formula	space group	system	functional	remark	result
C₂H₅ adsorbate on the Co/Si-terminated CoSi₂(110) facet	-	-	rev-vdW-DF2	-	total net Bader charge summed over the adsorbate atoms -0.61 e; ΔWF on adsorption, 1.21 nm² per adsorbate -0.23 eV; maximum harmonic vibrational wavenumber of the adsorbate 2990 cm⁻¹
a-WO₃ surface (4.1 OH nm⁻²) representing the native oxide of tungsten	-	reaction C4H9S* + H2 → BuSH + H* at a full inhibitor layer of butanethiol (bound by BuSH + OH* → C4H9S* + H2O; 4.1 per nm²), simulation cell cross-section 1.46 nm²	r2SCAN+rVV10	this method missed its lab check on layers' densities and losses; one patch of a glass that a learned potential made	ΔE_TS (vs. separated reactants) 1.39 eV; largest local barrier along the path, from an on-path minimum 1.34 eV; reaction energy before product desorption, relative to the separated reactants 0.71 eV; ΔE_rxn (separated reactants → separated products) 1.29 eV; energy of desorption of the volatile product 0.59 eV
amorphous multicomponent oxide with In, Ga and Zn cations in a mole ratio of 5:1:3	-	hydroxyl's O at interstitial H (charge +1)	r2SCAN with half a core hole	such values missed their lab check; a learned potential made the glass; some sites aren't minima in HSE06; some sites include a lasting rearrangement of the glass	O K-edge XAS onset shift vs. the same atom without the defect (mean of 16 sites) 2.04 eV; O K-edge XANES onset shift vs. the same atom without the defect (min of 16 sites) 1.36 eV; displacement of the oxygen K-edge absorption threshold energy from the same atom's defect-free value, maximum over 16 sites 2.50 eV; SD (1σ) of the shift in O K-edge XANES onset energy over 16 sites 0.33 eV; O K-edge onset shift relative to the same atom without the defect, averaged over the 6 sites bonded to 2 In and 1 Zn 2.13 eV; shift of the onset of the O K-edge absorption (relative to the same atom without the defect, mean over the 5 sites where it's bonded to 3 In) 1.88 eV
amorphous multicomponent oxide with In, Ga and Zn cations in a mole ratio of 2:2:1	-	O atom (bonded to 3 In and 1 Zn; 2.60 Å from the defect) at interstitial H (charge +1; as a hydroxyl; nearest metals Zn at 2.3 Å, In at 2.5 Å, Zn at 2.6 Å, In at 2.6 Å and In at 2.8 Å)	LAK on r2SCAN geometries	such values missed their lab check; a learned potential made the glass	nuclear quadrupole coupling constant C_Q of ¹⁷O -2.50 MHz
antipolar orthorhombic (Pbca) ZrO2 with Ca on 3.12% of the cation sites and Mo on 3.12% of the cation sites	-	stress-free, one quasi-random Zr30CaMoO64 cell	r2SCAN meta-GGA	not checked against measurements	theoretical band gap E_g (counting any defect levels) 2.2 eV
CH₂-bridged OSG (SiCOH) with CH₂ at 25% of the bridging sites (modeled as Si₃₂C₁₆O₄₈H₃₂)	-	reaction Si-O + HCl → Si-Cl + H-O of one molecule with one Si-O bond, single typical site: bond length 1.62 Å, Si under attack with 4 O neighbors, departing O with 2 Si neighbors and a bond angle of 144°	transition-state theory on r2SCAN+rVV10	not checked against measurements; the glass is a bond-switching model; may be several orders of magnitude too high; the attacked bond doesn't fully break; no tunnelling or back reaction	intrinsic rate constant at 25 °C with the molecule in place at the bond (log10 of the value in s⁻¹) -18.9; decadic logarithm of the rate in s⁻¹, normalised per bond, with the dissolved molecules in equilibrium with 1 bar of gas at 25 °C -20.6
low-density a-InGaZnO₄ (ρ = 4.75 g/cm³)	-	O atom (bonded to 1 In, 1 Ga and 1 Zn; 3.63 Å from the defect) at interstitial H (charge -1; as a hydroxyl; nearest metals Ga at 2.4 Å, In at 2.5 Å, Zn at 2.7 Å, In at 2.9 Å and In at 3.0 Å)	LAK on r2SCAN geometries	such values missed their lab check; a learned potential made the glass; metals trap two of the electrons, and in HSE06 such forms are almost never as stable as charge +1	nuclear quadrupole coupling constant C_Q of ¹⁷O 3.67 MHz
single Mo adatom on 1 ML pseudomorphic Pt/W(110)	-	-	r2SCAN+rVV10	functionals disagree on its spin; the added element's arrangement is assumed	distance to the closest Pt atom at the energetically most favorable site 2.47 angstrom; adsorption height at the most stable site, measured from the clean surface's topmost atom 1.69 angstrom; QTAIM (Bader) charge at the minimum-energy site 0.80 e; magnitude of the adatom's Hirshfeld magnetic moment (spin only) at the lowest-energy site 2.05 μ_B
zinc-blende AlAs	F-43m	oxygen interstitial, ground-state configuration along the migration path	DFT (PBEsol)	a rival form or path lies close; not checked against measurements	elastic dipole P at charge -2, Fermi level at the valence band maximum, with P_ij = P δ_ij (positive for expansion of the host) 0.5 eV
gas-phase reaction Co(OAc)2 → Co(OAc) + OAc	-	-	PBE0-D3(BJ)	not checked against measurements	bond dissociation energy at 298 K (as an enthalpy) 463.1 kJ/mol; ΔrS(298 K, 1 bar) 179 J/(mol K)
amorphous Al2O3 with 7.2 OH per nm²	-	reaction O-H* + MoO2Br2 → O-MoO2Br* + HBr, 1.11 nm² cell	HSE06-D3(BJ)//r2SCAN+rVV10	not checked against measurements; one patch of a glass that a learned potential made; other bonds change too; the slab has a lower form	reaction energy before product desorption, relative to the separated reactants -1.64 eV; ΔE_rxn (separated reactants → separated products) -1.08 eV; energy of desorption of the volatile product 0.56 eV
low-cristobalite SiO₂ (101) facet terminated by single silanols at 4.9/nm²	-	Hf atom (in Cl2HHfS; bonded to 2 Cl and S, and to 2 O of the surface) of the adsorbed product of the step O-HfCl3* + H2S → O-HfCl2(SH)* + HCl (earlier: HfCl4 binds at O-H and loses Cl as HCl), at a coverage of 0.61/nm²	r2SCAN on r2SCAN+rVV10 geometries	the product may have lower forms	ground-state Bader charge of Hf 2.42 e; atoms-in-molecules (AIM) charge on Hf with the core vacancy present and its charge counted 2.44 e; core-hole-induced increase in the adsorbate's Bader electron count (overestimates CT) 0.29
GaN(0001) slab with its topmost Ga atoms present as 75% Ga–OH and 25% Ga–H₂O	-	band of the O-H stretch of hydrogen-bonded OH2 bonded to Ga (the 3rd highest in wavenumber of 5 such; one mode per cell), supercell cross-section 1.0 nm²	rev-vdW-DF2	not checked against measurements; the slab has an unscreened polarization field	infrared band strength per cell for out-of-plane polarisation 2.1 km/mol
a-HfO₂/a-In₂O₃ stack	-	O atom (bonded to 2 In at 2.08 to 2.14 Å and 2 Hf at 2.21 to 2.33 Å; 1.0 Å into the amorphous HfO2 from the interface) in a stack	r2SCAN ΔSCF on HSE06 geometries	atoms' shifts narrowly missed their lab check; one small model of the interface; includes this model's interface dipole	O 1s binding energy shift relative to the average inside the amorphous In₂O₃ 0.34 eV
cuprite (Cu₂O)	-	hydrogen interstitial, ground-state configuration along the migration path	r2SCAN meta-GGA	not checked against measurements	charge-state +1 relaxation volume, Fermi level pinned to the valence band edge 0.9 Å^3; relaxation volume of the defect with charge +1, electron chemical potential at the CBM 3.9 Å^3
Ga₂O₃ (amorphous)	-	O atom (neighbours Ga at 1.87 Å (which has 4 O), Ga at 1.91 Å (4 O), Ga at 1.94 Å (4 O); 2.06 Å from the defect) at an O vacancy (charge +2; the missing O was bonded to 3 Ga; nearest metals Ga at 1.9 Å, Ga at 2.0 Å, Ga at 2.1 Å, Ga at 2.7 Å and Ga at 2.9 Å)	LAK ΔSCF on r2SCAN geometries	not checked against measurements; a learned potential made the glass; without the cell's charged background, about 0.2 eV higher per unit of positive charge	O 1s core-level binding energy shift relative to the O average in the defect-free film 0.85 eV
gamma TiAl	-	-	RPBE + Boltzmann transport with electron-phonon scattering	the same calculation in r2SCAN missed its lab check	phonon-limited electrical resistivity along a at 295 K 16.5 micro-ohm cm; ρ_ph along the c axis at 295 K 29.7 micro-ohm cm; resistivity due to phonon scattering at T = 295 K (1/σ_avg, with σ averaged over directions) 19.4 micro-ohm cm; electron mean free path λ at 295 K, from the ρλ product and the phonon-limited resistivity 4.62 nm
Cu	Fm-3m	complex of an interstitial C atom and a substitutional F_Cu defect, periodic simulation cell of 108 sites	r2SCAN meta-GGA	-	C–F distance in the lowest-energy configuration found 3.44 angstrom
aqueous [PbCl(OH)(H2O)2]	-	seesaw, singlet	ωB97M-V/SMD//B3LYP-D4 with 12 explicit outer waters	-	summed IAO partial charge of the outer waters -0.07 e
diffusion of the pair of substitutional Cu and a vacancy on N sites along the Σ3 (112)[1-10] symmetric tilt grain boundary in rock-salt TiN	-	-	r2SCAN meta-GGA	not checked against measurements	migration energy along [1-10] 2.68 eV
gas-phase silylation Al(CH3CH(CH3)O)(CH3)2 + Si2H6 → Al(SiH3)(CH3)2 + SiH3OCH(CH3)2	-	-	PBE0-D3(BJ)//ωB97X-D3(BJ)	not checked against measurements	enthalpy change of the reaction at 298 K 54.7 kJ/mol
monoclinic ZrO₂	P2₁/c	vacancy on the zirconium sublattice, defect charge -3, electron spin 1/2, point symmetry ~C1	HSE06 hybrid DFT	this charge is never the stable one	total net spin on oxygen atoms 1.03 electrons; total net spin on zirconium atoms -0.03 electrons
hydroxylated (-111) surface of monoclinic HfO₂ with 2.3 terminal and 2.3 bridging OH groups per nm²	-	N atom (in C3H8HfN; bonded to 2 C and Hf) of the adsorbed product of the step O-H* + (O)2Hf(NEtMe)2* → (O)3Hf(NEtMe)* + HNEtMe (earlier: Hf(NEtMe)4 binds at O-H and loses NEtMe as HNEtMe, then the grafted group loses NEtMe as HNEtMe to another O-H), at a coverage of 0.76/nm²	r2SCAN on r2SCAN+rVV10 geometries	the product may have lower forms	ground-state Bader charge of N -1.32 e; atoms-in-molecules (AIM) charge on N with the core vacancy present and its charge counted -1.21 e; core-hole-induced increase in the adsorbate's Bader electron count (overestimates CT) 0.25
amorphous multicomponent oxide with In, Ga and Zn cations in a mole ratio of 2:1:1	-	O atom (bonded to 2 In and 2 Zn; 3.79 Å from the defect) at an O vacancy holding one H (charge -1; as H on metal; the missing O was bonded to 2 In and 1 Ga; nearest metals Ga at 1.5 Å, In at 1.7 Å, In at 2.3 Å, Ga at 3.8 Å and In at 3.9 Å)	r2SCAN meta-GGA	not checked against measurements; a learned potential made the glass; metals trap two of the electrons, and in HSE06 such forms are almost never as stable as charge +1; without the cell's charged background, about 0.2 eV higher per unit of positive charge; with the core hole its sign may differ	O 1s XPS binding energy shift (initial-state approximation) referenced to the mean of all O sites in the defect-free film -0.30 eV; O 1s binding energy shift in the initial-state approximation, relative to the same atom without the defect 0.04 eV